Calculated properties

| compound | symmetry | theory | remark | magnetic moment per atom [μ_B/atom] |
|---|---|---|---|---|
| Sr2TaTcO6 | Fm-3m | PBEsol | - | 0.20 |
| nickel phosphide (Ni3P) | Pnma, no. 62 | PBEsol | - | 0.00 |
| lanthanum protactinium palladium silicide (LaPaPd2Si6) | P4mm, no. 99 | r²SCAN | the magnetic order is undecided | 0.00 |
| thorium zirconium oxide (Th3ZrO8) | I-42m, no. 121 | r²SCAN | - | 0.00 |
| vanadium rhenium oxide (VReO6) | P1, no. 1 | r2SCANh | - | 0.00 |
| TaO2F | Cc, no. 9 | r²SCAN | - | 0.00 |
| LiSrIn | Pnma | PBE | - | 0.00 |
| NaKB2O4 | R32, no. 155 | r²SCAN | - | 0.00 |
| InCsBr2Cl | I4/mmm, no. 139 | r2SCAN+rVV10 | - | 0.00 |
| potassium magnesium arsenide (KMg4As3) | R-3m, no. 166 | r2SCAN+rVV10 | - | 0.00 |
| sodium gold sulfide (NaAuS2) | C2/m, no. 12 | r2SCAN+rVV10 | - | 0.00 |
| LuB2C2 | P4/mbm, no. 127 | r2SCAN+rVV10 | - | 0.00 |